GGA-PBEsol gives one Ti adatom on F/TiN(111) (θ_F = 1 ML, F on the sites of the next N layer) (including reactions with the surface) (remark: the same calculation in r2SCAN+rVV10 missed its lab check; it reacts with the surface, and a lower structure may well be missing; an idealized termination) a binding energy against the free atom (positive if bound) of 3.38 eV.
r²SCAN+rVV10 gives a single Sb atom adsorbed on Si(111) with a monolayer of H (one atop each top-layer Si atom) (not reacted with the substrate) (remark: this method missed its lab check; rests on an intact structure that is metastable against reacting with the surface) a binding energy against the free atom (positive if bound) of 0.15 eV.
r²SCAN+rVV10 gives a single Al adatom on a MoS2 monolayer (not reacted with the substrate) (remark: this method missed its lab check) a binding energy against the free atom (positive if bound) of 1.53 eV.
GGA-PBEsol predicts that a single Rh adatom on Ag(111) (unreacted with the surface) (remark: the same calculation in r2SCAN+rVV10 missed its lab check) has a binding energy against the free atom (positive if bound) of 3.40 eV.
GGA-PBEsol predicts that a single Sb adatom on α-cristobalite SiO2(101) with 4.9 F per nm² (unreacted with the surface) (remark: the same calculation in r2SCAN+rVV10 missed its lab check) has a binding energy against the free atom (positive if bound) of 0.03 eV.
r²SCAN+rVV10 gives a single Ir adatom on a WS2 monolayer (not reacted with the substrate) (remark: this method missed its lab check) a binding energy against the free atom (positive if bound) of 2.80 eV.
GGA-PBEsol predicts that a single Au adatom on graphene (unreacted with the surface) (remark: the same calculation in r2SCAN+rVV10 missed its lab check) has a binding energy against the free atom (positive if bound) of 0.41 eV.
RPBE predicts that Ta_1 on Co(0001) (not reacted with the substrate) (remark: the same calculation in r2SCAN+rVV10 missed its lab check) has a binding energy against the free atom (positive if bound) of 6.01 eV.
rev-vdW-DF2 predicts that an isolated Al atom adsorbed on the clean α-Al2O3(0001) surface (not reacted with the substrate) (remark: the same calculation in r2SCAN+rVV10 missed its lab check) has a binding energy against the free atom (positive if bound) of 2.62 eV.
HSE06+D3(BJ)//r²SCAN+rVV10 predicts that a single Ru adatom on bare GaN(10-10) (unreacted with the surface) (remark: the same calculation in r2SCAN+rVV10 missed its lab check) has a binding energy against the free atom (positive if bound) of 2.76 eV.
HSE06+D3(BJ)//r²SCAN+rVV10 gives a Pt monomer on bare MgO(100) (not reacted with the substrate) (remark: the same calculation in r2SCAN+rVV10 missed its lab check) a binding energy against the free atom (positive if bound) of 2.59 eV.